First-principles data

Formula	System	Method	Remark	Core-level Ga 2p binding-energy shift (relative to the perfect crystal) [eV]
zinc blende GaAs	(Si_{As} + Se_{As}) complex, charge 0, atom: Ga with 1 Si at 2.37 Å, 2 As at 2.45 Å and 1 Se at 2.60 Å, 2.4 Å from the defect	HSE06 ΔSCF on r2SCAN geometries	such values missed their lab check, which had only other elements; one k-point can split like atoms by about 0.3 eV	-0.04